r2SCAN meta-GGA predicts that BiPtLi (F-43m, #216) has an average C_abs/V of a small sphere in water (λ = 700–1350 nm) of 4.4 μm² per μm³ and an average C_abs/V of a small sphere in water (λ = 400–700 nm) of 38.3 μm² per μm³.